DFT results

When anti-Ruddlesden-Popper Sr4Sb2O is calculated with PBEsol, the density is 4.883 g/cm³, the mean nearest-neighbour (NN) spacing is 2.824 Å, the lattice parameter a is 4.925 Å, the c lattice constant is 17.10 Å and the mean first-shell distance at the Sr site is 2.600 Å.
We ran r2SCAN on LuAgS2 (No. 5) and found that its density is 6.761 g/cm³, its mean nearest-neighbour (NN) spacing is 2.630 Å, its lattice parameter a is 6.684 Å, its b-axis lattice constant is 3.951 Å, its c lattice constant is 6.545 Å and its interaxial angle β in the conventional cell is 99.55 °.